Computed values

At the optB88-vdW level, WMo3Se6Te2 (#156) (+2% uniaxial strain along [1-100]) shows a directionally averaged hole effective mass (harmonic mean) of 1.081 m_e.

At the LDA level, ordered Ga0.5Al0.5P (#115) (-2.4% biaxial strain in the (100) plane) shows a directionally averaged hole effective mass (harmonic mean) of 0.279 m_e.

At the GFN1-xTB (tight binding) level, GeSnSi4N8 (P1) (-1.2% uniaxial strain along [100]) (remark: doubtful) shows a directionally averaged hole effective mass (harmonic mean) of 2.509 m_e.

According to LDA, Li2TaNbSe6 (#146) has a directionally averaged hole effective mass (harmonic mean) of 0.433 m_e.